Calculated properties

ordered Mg0.5Zn0.5O in P3m1, No. 156, +1.5% (0001) biaxial strain by rigid-ion Morse (force field) → total energy per atom referenced to zero strain 2.208 meV/atom, average in-plane stress (tensile positive) 1.827 GPa